Computed values

According to optPBE-vdW, FeAl$_6$ (Cmcm) has a density of states within about 0.4 eV of the Fermi level of 0.337 states/eV per atom.
According to rev-vdW-DF2, a Ta$_2$Au(100) slab (Fmmm) (9.1 Å thick film) has a density of states within about 0.2 eV of the Fermi level of 0.987 states/eV per atom.